First-principles data

At the GGA-PBEsol level, tetragonal Al4N5Y in #87 shows a hole effective mass (harmonic mean over directions) of 0.463 m_0, a modulus of rigidity (Hill average) of 146.7 GPa, an aggregate Young's modulus Y (VRH) of 360.4 GPa, an elastic tensor component C11 of 451.1 GPa and an elastic tensor component C12 of 133.1 GPa.

According to rev-vdW-DF2, Hf2SSe3 in P3m1 has a hole effective mass (harmonic mean over directions) of 0.257 m_0, a modulus of rigidity (Hill average) of 26.67 GPa, an aggregate Young's modulus Y (VRH) of 65.05 GPa, an elastic tensor component C11 of 133.7 GPa and an elastic tensor component C12 of 26.89 GPa.

At the r²SCAN level, monoclinic Al2GaIn3N6 in #8 (+2.4% biaxial strain in the (001) plane) shows a hole effective mass (harmonic mean over directions) of 0.449 m_0.

According to PBE+D3(BJ), trigonal ordered In0.75Ga0.25S in #156 has a hole effective mass (harmonic mean over directions) of 0.288 m_0, a modulus of rigidity (Hill average) of 18.00 GPa, an aggregate Young's modulus Y (VRH) of 45.13 GPa, an elastic tensor component C11 of 80.31 GPa and an elastic tensor component C12 of 26.29 GPa.

At the GGA-PBEsol level, cubic CdIn4O8Zn in #216 (remark: doubtful) shows a hole effective mass (harmonic mean over directions) of 3.711 m_0.

At the GGA-PBE level, monoclinic ordered Ge0.5Sn2.5N4 in #6 (remark: doubtful: the gap is so narrow that the bands may be inverted) shows a hole effective mass (harmonic mean over directions) of 2.609 m_0.

At the DFT-LDA level, SnO2 in P3221 (remark: doubtful) shows a hole effective mass (harmonic mean over directions) of 0.969 m_0.

At the LDA+U level, Sr2HfTiO6 in Amm2 (remark: doubtful) shows a hole effective mass (harmonic mean over directions) of 1.361 m_0.

According to GGA-PBE, Sc4AlN5 in C2/m (+3% biaxial strain in the (010) plane, other dimensions held) has a hole effective mass (harmonic mean over directions) of 0.406 m_0, an E_strained − E_unstrained of 28.54 meV per atom and an average in-plane stress (σ_xx + σ_yy)/2 (tensile > 0) of 13.25 GPa.

At the GGA-PBEsol level, Zn3GaAlO6 in R3m (-1.5% uniaxial strain along [0001]) shows a hole effective mass (harmonic mean over directions) of 1.061 m_0, an E_strained − E_unstrained of 1.914 meV per atom and a longitudinal stress in uniaxial tension (+) or compression (−) of -3.563 GPa.

At the PBE+D3 level, rhombohedral ordered In0.5Ga0.5S in #160 shows a hole effective mass (harmonic mean over directions) of 0.303 m_0.

At the GGA-PBEsol level, InGa4P5 in I-4m2 shows a hole effective mass (harmonic mean over directions) of 0.202 m_0.

According to PBE+D3(BJ), orthorhombic ordered W0.75Mo0.25Se2 in #25 has a hole effective mass (harmonic mean over directions) of 0.882 m_0.

At the GGA-PBE level, cubic rubidium tin bromide in #221 (+1% biaxial strain in the (111) plane, other dimensions held) shows a hole effective mass (harmonic mean over directions) of 0.074 m_0, an E_strained − E_unstrained of 0.911 meV per atom and an average in-plane stress (σ_xx + σ_yy)/2 (tensile > 0) of 0.401 GPa.

According to r2SCAN+rVV10, cubic HfMg2O6Ti in #225 (remark: doubtful) has a hole effective mass (harmonic mean over directions) of 1.469 m_0.

According to GGA-PBEsol, rhombohedral BiCl12K4P in #166 has a hole effective mass (harmonic mean over directions) of 1.984 m_0.

According to GLLB-SC, orthorhombic CaH8Mg3 in #71 (at 4.5 GPa) has a hole effective mass (harmonic mean over directions) of 1.008 m_0.

At the rSCAN level, α-aluminum arsenate (remark: doubtful) shows a hole effective mass (harmonic mean over directions) of 4.005 m_0.

According to r²SCAN, Li2Sr6SbAsO12 in R-3 (+1.6% biaxial strain in the (11-20) plane) (remark: doubtful) has a hole effective mass (harmonic mean over directions) of 2.231 m_0.

According to GGA-PBE, hexagonal C2SiTi in #186 (-1.6% biaxial strain in the (11-20) plane) has a hole effective mass (harmonic mean over directions) of 1.521 m_0, an E_strained − E_unstrained of 7.150 meV per atom and an average in-plane stress (σ_xx + σ_yy)/2 (tensile > 0) of -5.982 GPa.

At the GGA-PBEsol level, monoclinic Ag5Ba2LaTe6 in #12 shows a hole effective mass (harmonic mean over directions) of 0.335 m_0.

At the r²SCAN level, monoclinic ordered Hf0.25Ti0.75O2 in #3 (+3% biaxial strain in the (001) plane, other dimensions held) shows a hole effective mass (harmonic mean over directions) of 1.670 m_0 and an average in-plane stress (σ_xx + σ_yy)/2 (tensile > 0) of 12.76 GPa.

According to PBE+D3(BJ), monoclinic ordered In0.25Ga0.75Se in #8 (+0.75% uniaxial strain along [100]) has a hole effective mass (harmonic mean over directions) of 0.188 m_0, an E_strained − E_unstrained of 0.090 meV per atom and a longitudinal stress in uniaxial tension (+) or compression (−) of 0.222 GPa.

According to r2SCAN+D3(BJ), trigonal magnesium germanium nitride in #156 (remark: doubtful) has a hole effective mass (harmonic mean over directions) of 0.662 m_0.

At the GGA-PBE level, cubic zirconium oxysulfide shows a hole effective mass (harmonic mean over directions) of 0.643 m_0.

According to GGA-PBE, orthorhombic PZT 50/50 in #25 (-2.25% biaxial strain in the (001) plane, other dimensions held) (remark: doubtful) has a hole effective mass (harmonic mean over directions) of 0.481 m_0.

Experiment gives PbTe (Fm-3m) a hole mass of 0.14 m_e (halite, density-of-states). At the GGA-PBEsol level, B1 lead telluride shows a hole effective mass (harmonic mean over directions) of 0.123 m_0.

According to DFT-LDA, rhombohedral Mg6Se5Te in #146 has a hole effective mass (harmonic mean over directions) of 0.558 m_0.

At the SCAN level, orthorhombic hafnium germanate in #59 shows a hole effective mass (harmonic mean over directions) of 1.452 m_0.

According to r²SCAN, GaAl3S6 in Cm (remark: doubtful) has a hole effective mass (harmonic mean over directions) of 0.593 m_0.

At the GGA-PBEsol level, rhombohedral O6SnTiZn2 in #146 (+0.5% uniaxial strain along [0001]) (remark: doubtful) shows a hole effective mass (harmonic mean over directions) of 2.639 m_0.

At the GGA-PBE level, trigonal Cd6SSeTe4 in #143 (+2.4% uniaxial strain along [1-100], other dimensions held) shows a hole effective mass (harmonic mean over directions) of 0.154 m_0.